{"compound": "ZrSnBr8", "space_group": "#3", "method": "rVV10", "atomic volume [Å^3/atom]": 32.3}
{"compound": "Ba2SrSnO", "space_group": "#123", "method": "PET-OMAD-S (machine-learned potential)", "incompressibility [GPa]": 42}
{"compound": "SnPb3Se2Te2", "space_group": "Fmm2", "method": "HSE06", "electron effective mass [mₑ]": 0.18}
{"compound": "MgAs2O6", "space_group": "#162", "system": "-2.4% uniaxial deformation along [11-20], cell otherwise fixed", "method": "LDA", "calculated Eg (direct) [eV]": 3.935}
{"compound": "YAg2Si2", "space_group": "#69", "method": "HSEsol", "atomic volume [Å^3/atom]": 17.9}
{"compound": "Sc2Y", "space_group": "I4/mmm", "method": "OFR2", "average DOS within approximately ±0.2 eV of the Fermi level [states/eV per atom]": 1.903, "Fermi-surface average of vF [10⁵ m/s]": 2.290}
{"compound": "Mo2PtRh", "space_group": "#123", "method": "HSE06", "remark": "doubtful: it includes the strain energy of another functional's geometry", "ΔHf [eV per atom]": -0.28}
{"compound": "Hf2MnIr", "space_group": "#139", "method": "LDA", "average DOS within approximately ±0.4 eV of the Fermi level [states/eV per atom]": 0.446}
{"compound": "Hf5Pt3", "space_group": "P-4m2", "system": "+3% uniaxial strain along [001]", "method": "PBEsol", "atomic volume [Å^3/atom]": 18.5}
{"compound": "ScAuZnAl", "space_group": "#216", "method": "rSCAN", "average DOS within approximately ±0.2 eV of the Fermi level [states/eV per atom]": 0.273, "Fermi-surface average of vF [10⁵ m/s]": 8.780}
{"compound": "Y3Sc2GaN6", "space_group": "P3m1", "method": "r2SCAN", "electron effective mass [mₑ]": 0.30}
{"compound": "indium orthotantalate", "space_group": "#12", "system": "uniaxial [010] strain of +1.5%", "method": "LDA", "calculated electronic band gap [eV]": 3.55}
{"compound": "Li2Ba2ZrS5", "space_group": "#12", "system": "(001) biaxial strain, ε = +1%", "method": "PBEsol", "energy difference ΔE with respect to the unstrained lattice [meV atom⁻¹]": 1.428, "half-trace of the in-plane stress tensor (compression negative) [GPa]": 1.001}
{"compound": "SrHSBr", "space_group": "#186", "method": "r2SCAN", "softest optical mode frequency at q = 0 (negative if unstable) [cm-1]": 26.58}
{"compound": "ZrV2B6", "space_group": "P6/mmm", "system": "on the lattice of NbV2B6", "method": "PBEsol", "electrical resistivity at 300 K [μΩ-cm]": 7.8}
{"compound": "silicon(II) chloride", "space_group": "#62", "method": "r2SCAN+D3(BJ)", "calculated electronic band gap [eV]": 2.13}